First-principles data

[PBEsol] nickel monoaluminide (Pm3̄m, no. 221), randomly distributed Pd_Ni substitutional defects, c = 25.0/100 per lattice site, or 50% relative to Ni sites only: RMS atomic displacement from lattice sites = 0.08 Å, peak principal strain w.r.t. the perfect crystal of equal volume, any cell, error up to 2 percentage points = 0.4 %